Computed values

| Crystal | Case | Method | Remark | Result |
|---|---|---|---|---|
| N-vacancy defect near the interface of pseudomorphically strained Al0.5Ga0.5N on GaN(0001) | 1.5 Å deep on the Al0.5Ga0.5N side of interface 2 with N-polar (000-1) GaN, 2 Al + 2 Ga neighbours | r²SCAN | one site in one model; shallow levels aren't counted | charge state stable throughout the band gap of GaN 1 e |
| wurtzite aluminium nitride | Co at the Al position, charge state +1, 5 unpaired electrons, free-carrier scattering neglected, defect concentration 1 × 10²⁰ cm⁻³ | r2SCAN + T-matrix and Boltzmann transport | this method missed its lab check on dopants that give free carriers; the defect's scattering is probably a little low; leaves out scattering by the defect's spin or reorientation | 300 K lattice thermal conductivity k⊥c 191 W m-1 K-1; c-axis lattice thermal conductivity κL at 300 K 183 W m-1 K-1 |
| amorphous La2Si2O7 | reaction Si-O + H2S → Si-SH + H-O of one molecule with one Si-O bond, at one 1.66 Å bond picked as typical, with the attacked Si bonded to 4 O, and the leaving O to 2 Si at an angle of 118° to the bond, in the product | r2SCAN+rVV10 | a learned potential made the glass; other bonds change too | partial charge of the attacked silicon from Bader analysis 3.09 e; Bader charge on the leaving O atom -1.47 e; Bader charge of the sulfur from the molecule -0.67 e; Bader charge of the transferred hydrogen 0.62 e |
| clean TiN(100) | Cl atom (bonded to Si, and to Ti of the surface; Cl-Si 2.35 Å, Cl-surface Ti 2.52 Å; one of 2 alike) of intact adsorbed SiMeCl3, surface coverage 0.86 nm⁻² | r2SCAN ΔSCF on r2SCAN+rVV10 geometries | its lab check passed, but had no case like this; at best metastable, as a reacted form is lower | EB(Cl 2p3/2) (EF = 0, calibrated to one experimental line) 199.58 eV |